First-principles data

[r2SCAN ΔSCF] amorphous gallium-zinc oxide (5:1 Ga:Zn), O atom (neighbours Ga at 1.82 Å (which has 4 O), Ga at 1.86 Å (3 O), Zn at 1.95 Å (3 O); 2.93 Å from the defect) at an O vacancy (charge 0; the missing O was bonded to 3 Ga; nearest metals Ga at 1.4 Å, Ga at 1.6 Å, Ga at 2.6 Å, Ga at 3.3 Å and Ga at 3.3 Å) (remark: not checked against measurements; a learned potential made the glass; includes a lasting rearrangement of the glass): O 1s binding energy relative to the average for oxygen in the defect-free film = -0.18 eV
[r2SCAN ΔSCF on r2SCAN+rVV10 geometries] hydroxylated anatase TiO₂(001) at a terminal OH coverage of 4.7 nm⁻², surface Ti atom (bonded to 5 O, and to O of the adsorbate; 1.7 Å below the adsorbate-free surface's top heavy atom) beside intact adsorbed MoO2Cl2, at a coverage of 0.78/nm² (remark: its lab check passed, but had no case like this; the real surface's full reconstruction is left out; less sure for a transition metal in a compound): XPS chemical shift of Ti 2p3/2 from the substrate component = 0.17 eV, initial-state contribution to the Ti 2p3/2 core-level shift relative to the substrate peak = 0.11 eV, final-state contribution to the Ti 2p3/2 core-level shift relative to the substrate peak = 0.06 eV
[r²SCAN] an O vacancy with added H near the interface of orthorhombic Hf0.5Zr0.5O2(100) on amorphous SiO2, 1.9 Å into the amorphous SiO2 from interface 1 (remark: one site in one model; the passivant doesn't stay bonded at the defect; the same calculation in HSE06 missed its lab check): thermodynamic transition level (+1/-1) with respect to the valence band maximum of orthorhombic Hf₀.₅Zr₀.₅O₂ = 3.31 eV
[RPBE//r2SCAN+rVV10] MnCl₂(101̄4), reaction Mn* + 2 Cl* + CH3COOH(g) → Mn vacancy + MnCl(CH3COO)(g) + HCl(g) at a top Mn atom (originally bonded to 5 Cl), 1.58 nm² supercell (remark: r2SCAN+rVV10 missed its lab check on which materials etch): energy of the overall reaction per atom removed = 1.37 eV
[r²SCAN] TaB₂ [P6/mmm], diffusion of interstitial Sb: transition-state antimony magnetic moment = 0 Bohr magnetons, saddle-point relaxation volume = 37.3 Å^3, shortest Sb–B separation in the transition-state geometry = 2.22 angstrom, shortest Sb–Ta separation in the transition-state geometry = 2.59 angstrom
[optB88-vdW on rev-vdW-DF2 geometries] clean β-Ga₂O₃ (010) surface, ordered monolayer of the phosphonic acid C12H27O3P (R-PO(OH)2 → RPO3H* + H*, R = dodecyl, H* on a surface anion) (remark: not checked against measurements; the uncoated surface has a lower, rebuilt form; a small difference, which magnifies errors; at one density or more, protons moved, so the layer isn't quite the equation's product; at one density or more, includes a rearrangement of the surface): differential reaction energy per molecule from 1.46 to 2.91 molecules/nm² (negative = favorable) = -4.8 eV, differential reaction energy per molecule from 2.91 to 4.37 molecules/nm² (negative = favorable) = -3.7 eV
[PBEsol at r2SCAN's lattice] m-ZrO₂, defect pair of a C dopant on an O site and a Ga dopant on a Zr site, charge +3, at a 3-fold site of O, C1 symmetry, local vibrational mode: the 3rd highest of 3, mainly a stretch of Ga-C (remark: its lab check passed, but had no case like this; may lie within the host's longitudinal optical band): harmonic frequency = 804 cm⁻¹
[RPBE on r2SCAN+rVV10 geometries] short-circuited Ni/PbZr₀.₅Ti₀.₅O₃/Ni heterostructure (tetragonal P4mm film, all layers (001)-oriented), 16 cation planes thick, ending in (Zr,Ti)O2 below and PbO above, ordered alloy, fcc Ni strained to fit the film, single domain (remark: not checked against measurements; an interface reacted): energy of the up-polarized state relative to the down-polarized state = -0.97 J/m2